DFT results

At the r2SCAN meta-GGA level, HfFe$_{4}$In in F$\bar{4}$3m shows a V/N of 14.5 Å^3/atom.